At the r²SCAN level, Ti2Cr2C3 (C2/m) shows a Ti 3d orbital occupancy per atom of 2.8, a barycentre of the filled part of the Ti 3d band referenced to the Fermi energy of -3.03 eV, a Cr 3d orbital occupancy per atom of 5.0, a barycentre of the filled part of the Cr 3d band referenced to the Fermi energy of -2.68 eV, a C 2p orbital occupancy per atom of 3.3 and a barycentre of the filled part of the C 2p band referenced to the Fermi energy of -4.07 eV.